First-principles data

cubic BAs (F-43m), interstitial Mg, charge +2; PBEsol (remark: from a small supercell, whose images affect the defect strongly); distance from Mg to B (the 4 nearest B): 2.17 Å; stretching force constant between Mg and B (the 4 nearest B): 6.5 eV/Å²; distance from Mg to As (the 6 nearest As): 2.51 Å; stretching force constant between Mg and As (the 6 nearest As): 5.6 eV/Å²